| compound | space group | method | result | expt. |
|---|---|---|---|---|
| CsAgHgTe2 | Cmme | HSE | calculated minimum vertical gap between the valence and conduction bands 1.94 eV | - |
| CaLu2O4 | Cmcm | HSE | calculated minimum vertical gap between the valence and conduction bands 4.97 eV | - |
| BaP2N4 | Ima2 | r²SCAN | calculated minimum vertical gap between the valence and conduction bands 3.50 eV | - |
| LaO(OH) | Pca2_1 | HSE | calculated minimum vertical gap between the valence and conduction bands 5.99 eV; D_calc 5.52 g/cm³ | LaO(OH) (monoclinic, P21/m): density = 5.36 g/cm³ |
| CNCl | Pmmn | HSE06+D3 | calculated minimum vertical gap between the valence and conduction bands 7.39 eV; D_calc 1.66 g/cm³; ΔE vs. competing phases 486 meV/atom | - |
| NaFe2O3 | P2 | r2SCAN+U | calculated minimum vertical gap between the valence and conduction bands 0.96 eV | - |
| CaZrO3 | R3c | HSE | calculated minimum vertical gap between the valence and conduction bands 6.20 eV; D_calc 4.52 g/cm³; ΔE vs. competing phases 9 meV/atom | CaZrO3 (perovskite type, Pnma): density = 4.621 g/cm³ (X-ray cell volume) |
| CaZrN2 | R-3m | HSE | calculated minimum vertical gap between the valence and conduction bands 2.14 eV | - |